DFT results

Q: What does PET-OMat-S (machine-learned potential) give for ordered Ta0.5Nb0.5Te4 (space group P422) (remark: doubtful: the cell and its end members may not have kept one structure)?
A: The energy of mixing ΔE_mix (reference states: NbTe4 and TaTe4, both in space group P4/mcc) is 2.624 meV per atom.